crystal; space group; functional; result
Au1 Cs1 S1 Se2; C2/c; optB88-vdW; theoretical E_gap 1.64 eV
Ga2AlAs3; C2; LDA; "orientationally averaged effective hole mass (harmonic average) 0.134 m0; GH 44.12 GPa; E_VRH 110.6 GPa; Voigt-Reuss-Hill Poisson ratio ν_VRH 0.254; HV (empirical estimate) 6.663 GPa"